First-principles data

1. PdPt2Ag [R-3m]: r²SCAN relative change in magnetic moment per unit volumetric strain, (dM/M)/(dV/V) 0.42, hydrostatic bulk modulus 199 GPa
2. PSi$_3$V$_{12}$ [Pmmm, #47]: r²SCAN relative change in magnetic moment per unit volumetric strain, (dM/M)/(dV/V) -0.98, hydrostatic bulk modulus 209 GPa
3. Sc$_{13}$Zr$_3$ [Amm2, #38]: r²SCAN relative change in magnetic moment per unit volumetric strain, (dM/M)/(dV/V) 0.28, hydrostatic bulk modulus 62.2 GPa
4. AuBa$_4$ [I4$_1$/amd, #141]: r²SCAN relative change in magnetic moment per unit volumetric strain, (dM/M)/(dV/V) -0.91, hydrostatic bulk modulus 12.2 GPa
5. AuPd$_2$ [Immm, #71]: r²SCAN relative change in magnetic moment per unit volumetric strain, (dM/M)/(dV/V) 0.82, hydrostatic bulk modulus 173 GPa
6. AgCTi$_2$ [P6$_3$/mmc, #194]: r²SCAN relative change in magnetic moment per unit volumetric strain, (dM/M)/(dV/V) 3.20, hydrostatic bulk modulus 131 GPa
7. Cr$_2$IrRh$_5$ [Amm2, #38]: r²SCAN relative change in magnetic moment per unit volumetric strain, (dM/M)/(dV/V) 2.02, hydrostatic bulk modulus 243 GPa
8. Ba4CrPa3O12 [Im-3m]: r²SCAN relative change in magnetic moment per unit volumetric strain, (dM/M)/(dV/V) 0.30, hydrostatic bulk modulus 133 GPa
9. MgMnSi [P4/nmm, #129]: r²SCAN relative change in magnetic moment per unit volumetric strain, (dM/M)/(dV/V) 0.86, hydrostatic bulk modulus 70.1 GPa
10. B$_2$Co$_5$GaSc$_2$ [P4/mbm, #127]: r²SCAN relative change in magnetic moment per unit volumetric strain, (dM/M)/(dV/V) 4.55, hydrostatic bulk modulus 185 GPa
11. CoCu$_2$RhSc$_4$ [R$\bar{3}$m, #166]: r²SCAN relative change in magnetic moment per unit volumetric strain, (dM/M)/(dV/V) 1.92, hydrostatic bulk modulus 106 GPa
12. OSiY$_3$ [Pnma, #62]: r²SCAN relative change in magnetic moment per unit volumetric strain, (dM/M)/(dV/V) 0.59, hydrostatic bulk modulus 87.8 GPa
13. CrMnTa [Imma, #74]: r²SCAN relative change in magnetic moment per unit volumetric strain, (dM/M)/(dV/V) 4.10, hydrostatic bulk modulus 187 GPa
14. C$_2$TiV [P6$_3$/mmc, #194]: r²SCAN relative change in magnetic moment per unit volumetric strain, (dM/M)/(dV/V) 3.61, hydrostatic bulk modulus 281 GPa
15. GeNi$_6$Te$_2$ [I4mm, #107]: r²SCAN relative change in magnetic moment per unit volumetric strain, (dM/M)/(dV/V) 11.0, hydrostatic bulk modulus 121 GPa
16. ZrCo3Ga2 [P-3m1]: r²SCAN relative change in magnetic moment per unit volumetric strain, (dM/M)/(dV/V) 2.12, hydrostatic bulk modulus 155 GPa
17. CFe$_2$Ge$_2$ScZr [Cm, #8]: r²SCAN relative change in magnetic moment per unit volumetric strain, (dM/M)/(dV/V) 1.08, hydrostatic bulk modulus 137 GPa
18. V2RhPt5 [Amm2]: r²SCAN relative change in magnetic moment per unit volumetric strain, (dM/M)/(dV/V) 5.29, hydrostatic bulk modulus 257 GPa
19. Mg14NbZn [P-6m2]: r²SCAN relative change in magnetic moment per unit volumetric strain, (dM/M)/(dV/V) 4.98, hydrostatic bulk modulus 43.1 GPa
20. LaYGaGe [Amm2]: r²SCAN relative change in magnetic moment per unit volumetric strain, (dM/M)/(dV/V) 2.33, hydrostatic bulk modulus 67.3 GPa
21. CuGe$_4$La$_2$Mn$_3$ [P$\bar{4}$m2, #115]: r²SCAN relative change in magnetic moment per unit volumetric strain, (dM/M)/(dV/V) 0.53, hydrostatic bulk modulus 83.6 GPa
22. Fe$_2$Zn$_3$Zr$_3$ [P$\bar{6}$2m, #189]: r²SCAN relative change in magnetic moment per unit volumetric strain, (dM/M)/(dV/V) 1.57, hydrostatic bulk modulus 106 GPa
23. CrLuO$_3$ [Pnma, #62]: r2SCAN+U relative change in magnetic moment per unit volumetric strain, (dM/M)/(dV/V) 0.25, hydrostatic bulk modulus 213 GPa
24. La3Rh9P2 [P-3m1]: r²SCAN relative change in magnetic moment per unit volumetric strain, (dM/M)/(dV/V) 4.12, hydrostatic bulk modulus 161 GPa